Ru(cyclo[C(CHCH3)CHCHCHCHCH])(chd)* → Ru(chd)* + cyclo[C(CHCH3)CHCHCHCHCH]* on Ru(0001), chd: 1,3-cyclohexadiene | RPBE//rev-vdW-DF2 (remark: this method puts whole depositions too far uphill) | ΔE_r (each adsorbed species calculated separately): -1.01 eV
conversion of surface-bound Al(CH3)2 and MoCl5 into surface-bound Al(CH3)2Cl and MoCl4 on Mo(111) | rev-vdW-DF2 (remark: this method puts whole depositions too far uphill) | ΔE_r (each adsorbed species calculated separately): -0.56 eV
bare TiN(100), reaction [C6H13S]* + MoCl5 → Cl* + [C6H13S]MoCl4 at a full inhibitor layer of hexanethiol (bound by HexSH → C6H13S* + ½ H2; 5.6 per nm²), 1.78 nm² cell | optB88-vdW//r²SCAN+rVV10 (remark: not checked against measurements) | energy of the separated products relative to the separated reactants: 0.65 eV
amorphous Al2O3 with 7.2 OH per nm², reaction [C6H5S]* + Mo(CO)6 → [C6H5S]Mo(CO)5* + CO at a full inhibitor layer of benzenethiol (bound by PhSH + OH* → C6H5S* + H2O; 2.7 per nm²), 1.11 nm² cell | r²SCAN+rVV10 (remark: not checked against measurements; one patch of a glass that a learned potential made; the slab has a lower form) | adsorbed-product state energy with respect to the isolated reactants: -0.27 eV | energy of the separated products relative to the separated reactants: -0.03 eV
methylated amorphous SiO2 with 2.8 Si-CH3/nm² and 1.4 OH/nm² (model of SiOCH), reaction O-H* + AlMe3 → O-AlMe2* + CH4 (AlMe3 = trimethylaluminium), surface cell area 1.45 nm² | optB88-vdW//r²SCAN+rVV10 (remark: not checked against measurements; one patch of a glass that a learned potential made; the slab may have a lower form) | adsorbed-product state energy with respect to the isolated reactants: -2.40 eV | energy of the separated products relative to the separated reactants: -2.23 eV | product desorption energy: 0.18 eV
amorphous Si3N4 with 4.3 NH2 and 4.3 NH per nm², carrying the product of Mo(PhEt)2 → Mo(PhEt)* + PhEt, reaction Mo(PhEt)* + H2 → MoH(PhEt·H)*, surface cell area 1.16 nm² | HSE06-D3(BJ)//r²SCAN+rVV10 (remark: not checked against measurements; its edge-sharing tetrahedra may be unusually reactive; one patch of a glass that a learned potential made; other bonds change too; the path runs on past a lower product; the precursor's own reaction is doubtful; the reference surface relaxed to a lower form; the slab has a lower form) | adsorbed-product state energy with respect to the isolated reactants: 0.45 eV
bare W(110), reaction Ru(tmm)(CO)3 → Ru(tmm)(CO)2* + CO* (Ru(tmm)(CO)3 = tricarbonyl(trimethylenemethane)ruthenium), 1.13 nm² cell | r²SCAN+rVV10 (remark: not checked against measurements) | reaction energy from the separated reactants to the adsorbed products, with the surface annealed: -6.37 eV
reaction Ir(Me-amd)* + O* → Ir(CH3NC(CH3)NCH2)* + OH* on Ir(111), Me-amd: N,N'-dimethylacetamidinate | rev-vdW-DF2 (remark: this method puts whole depositions too far uphill) | ΔE_r (each adsorbed species calculated separately): 0.04 eV
dissociation of CH2NH* into CH2N* and H* on the Si-terminated HfSi(210) surface (lattice parameters b < c < a) | r²SCAN+rVV10//rev-vdW-DF2 (remark: not checked against measurements) | ΔE_r (each adsorbed species calculated separately): -0.19 eV
bare copper(111), reaction Ru(dmbd)(CO)3 → Ru(CO)3* + dmbd* (Ru(dmbd)(CO)3 = tricarbonyl(2,3-dimethylbutadiene)ruthenium) at a full inhibitor layer of ethanol (bound by EtOH → C2H5O* + ½ H2; 4.7 per nm²), less one molecule per cell,, surface cell area 1.48 nm² | optB88-vdW//r²SCAN+rVV10 (remark: not checked against measurements; the inhibitors move aside, over an unknown barrier) | adsorbed-product state energy with respect to the isolated reactants: -0.94 eV
hydrogenated amorphous silicon carbide (SiC:H) with 42% H (modelled as Si40C44H60), reaction Si-H + NH3 → Si-NH2 + H2 of one molecule with one Si-H bond, mean over 3 typical bonds | r²SCAN+rVV10 (remark: this method missed its lab check on reaction energies; the glass is a bond-switching model) | reaction energy E_rxn (w.r.t. the isolated molecule and bare glass, by-product outgassed, negative if downhill): 0.01 eV
surface reaction CHCHO* + O* ⟶ CHCO* + OH* on the Rh(211) slab | optB88-vdW//rev-vdW-DF2 (remark: not checked against measurements) | ΔE_r (each adsorbed species calculated separately): -0.59 eV
bare amorphous InGaZnO4, etch step COF2(g) → COF (on 1 Ga and 1 O) + F (on 2 Zn) (COF2 breaking its C-F bond), 1.16 nm² cell | RPBE//r²SCAN+rVV10 (remark: not checked against measurements; one patch of a glass that a learned potential made) | product energy relative to the separated reactants: -0.57 eV
hydrogen-terminated Ge(001)-2×1 surface, in-plane strain +1.5% (positive = tensile), reaction H* + H* → H2(g) (recombinative desorption) with one atom from each of two neighbouring top atoms that aren't dimerised (GeH-H and GeH-H), 2.64 nm² supercell | r²SCAN+rVV10 (remark: not checked against measurements) | ΔE to the non-interacting products (reaction energy): -0.01 eV | ΔE_rxn (adsorbed products, before desorption): -0.02 eV | E_des of the gaseous product: 0.01 eV